Computed values

KTl3Zn2B4O10 [P-1, No. 2] by r²SCAN → Debye mean of the sound speeds 1.23 km/s, highest sound speed in any direction 3.95 km/s, lowest sound speed in any direction 0.55 km/s, acoustic impedance of a polycrystal 13.6 MRayl, least lattice thermal conductivity at 300 K by Cahill's model 0.43 W/(m K)
Pd15CuBeBi7 [P1, No. 1] by r²SCAN (remark: metallic, and in good metals electrons carry most of the heat) → Debye mean of the sound speeds 1.49 km/s, highest sound speed in any direction 3.97 km/s, lowest sound speed in any direction 0.97 km/s, acoustic impedance of a polycrystal 41.4 MRayl, least lattice thermal conductivity at 300 K by Cahill's model 0.47 W/(m K)
Sc5N7 [P4/mmm, No. 123] by r2SCAN+rVV10 (remark: metallic, and in good metals electrons carry most of the heat) → Debye mean of the sound speeds 3.62 km/s, highest sound speed in any direction 10.05 km/s, lowest sound speed in any direction 1.76 km/s, acoustic impedance of a polycrystal 27.2 MRayl, least lattice thermal conductivity at 300 K by Cahill's model 1.26 W/(m K)